- InGa2AlAs4 in No. 115: GFN1-xTB (tight binding) lowest optical phonon at the zone centre (negative if imaginary) 31.51 cm⁻¹
- Ga2AlP3 in No. 156: PBEsol lowest optical phonon at the zone centre (negative if imaginary) 70.54 cm⁻¹, mean electronic relative permittivity 9.851, long-wavelength refractive index (mean over directions) 3.139
- ordered HgSe0.5Te0.5 in No. 115, [110]–[001] shear strain: +3.6%: Stillinger-Weber (force field) lowest optical phonon at the zone centre (negative if imaginary) 58.14 cm⁻¹
- Ba2ZrGeO6 in No. 225: PBEsol lowest optical phonon at the zone centre (negative if imaginary) 127.0 cm⁻¹, mean electronic relative permittivity 4.853, long-wavelength refractive index (mean over directions) 2.203, birefringence (extraordinary less ordinary index) 0.000